DFT results

Task: estimate the r2SCAN+rVV10 result for BaPdSr3 (space group Cmc21).
Answer: net spin moment 0.06 μ_B/atom

Task: estimate the r2SCAN+U result for BaMo2O12P3 (space group R-3c).
Answer: net spin moment 0.28 μ_B/atom

Task: estimate the r2SCAN+U result for wolframite-type nickel molybdate.
Answer: net spin moment 0.00 μ_B/atom

Q: What does r2SCAN+U give for La2MnO6V (space group P21/c)?
A: The net spin moment is 0.60 μ_B/atom.

Q: What does DFT-r2SCAN give for CaCu2O3 (space group Pmmn)?
A: The net spin moment is 0.00 μ_B/atom.

Task: estimate the DFT-r2SCAN result for O3RuY (space group Pnma).
Answer: net spin moment 0.00 μ_B/atom

Q: What does r2SCAN+rVV10 give for Ti3Te5 (space group P-1)?
A: The net spin moment is 0.14 μ_B/atom.

Q: What does DFT-r2SCAN give for Al3MnNi2 (space group P4/mmm)?
A: The net spin moment is 0.49 μ_B/atom.

Q: What does r2SCAN+rVV10 give for PdVSe4 (space group C2/m)?
A: The net spin moment is 0.00 μ_B/atom.

Q: What does DFT-r2SCAN give for TaCrP (space group Pnma)?
A: The net spin moment is 0.60 μ_B/atom.

Task: estimate the DFT-r2SCAN result for Sr2NiO4 (space group Fd-3m).
Answer: net spin moment 0.57 μ_B/atom

Task: estimate the DFT-r2SCAN result for Ba2NbO4 (space group I4/mmm).
Answer: net spin moment 0.00 μ_B/atom

Q: What does r2SCAN+rVV10 give for BiCrS2 (space group P21/m)?
A: The net spin moment is 0.00 μ_B/atom.

Q: What does r2SCAN+U give for CaFe3O5 (space group Cmcm)?
A: The net spin moment is 0.00 μ_B/atom.

Task: estimate the r2SCAN+U result for O10SrV4 (space group P-1).
Answer: net spin moment 0.13 μ_B/atom

Task: estimate the DFT-r2SCAN result for O8V3Zn (space group P1).
Answer: net spin moment 0.08 μ_B/atom